r²SCAN ΔSCF on r²SCAN+rVV10 geometries predicts that a C atom (bonded to 3 F and C) of intact adsorbed CF3COOH on bare Rh(111) (coverage 1.01 per nm²) (remark: its lab check passed, but had no case like this) has a C 1s BE (vs. E$_F$, one-point calibration to experiment) of 291.04 eV.